r2SCAN+rVV10 run on a free-standing (100) film of 6 cation layers cut from antipolar orthorhombic (Pbca) Hf0.5Zr0.5O2, indexed on a 10.0 × 5.2 × 5.1 Å cell, Hf and Zr in alternate planes, with 2 × (O replaced by 2 F) on each face per 27 Å² cell (remark: the same calculation in HSE06 missed its lab check; the k-mesh can miss a band edge) finished: ionisation energy I from bulk Ev (mean of top and bottom faces) = 7.97 eV
HSE06 on r2SCAN+rVV10 geometries run on unsupported (100) nanosheet comprising 6 cationic layers of antipolar Pbca-HfO2, indexing cell 10.0 Å × 5.2 Å × 5.0 Å, NH3 uptake of 1 per 26 Å² per side (remark: not checked against measurements; sensitive to the arrangement of H; the k-mesh can miss a band edge) finished: average ionization potential of the two surfaces = 6.12 eV, electron affinity χ (two-surface average) = 0.80 eV, theoretical band gap Eg (counting any surface states) = 5.33 eV
r2SCAN+rVV10 run on a free-standing (111) film of 5 cation layers cut from polar orthorhombic (Pca21) ZrO2, polar axis c, with 1 H2O taken up on each face per 46 Å² cell (remark: not checked against measurements; it may have no barrier to the lower form; sensitive to the arrangement of H; only metastable; the k-mesh can miss a band edge) finished: ionization energy (IE) of the surface toward which the polarization points = 5.69 eV, ionization energy of the negative polar surface = 7.24 eV, EA (positive polar face) = 2.36 eV, depth of the conduction band minimum below the vacuum level of the negative polar face = 3.91 eV, theoretical band gap Eg (counting any surface states) = 3.33 eV
one-shot HSE06 on r2SCAN+rVV10 orbitals and geometries run on a free-standing (100) film of 5 cation layers cut from θ (C2/m) Al2O3, indexed on a 11.8 × 2.9 × 5.6 Å cell, bare (remark: not checked against measurements; the k-mesh can miss a band edge) finished: ionization energy of the surface with the higher vacuum level = 9.38 eV, ionisation energy on the lower-vacuum-level side = 6.76 eV, depth of the conduction band minimum below the higher of the two surface vacuum levels = 4.41 eV, EA (lower-vacuum-level face) = 1.79 eV, theoretical band gap Eg (counting any surface states) = 4.98 eV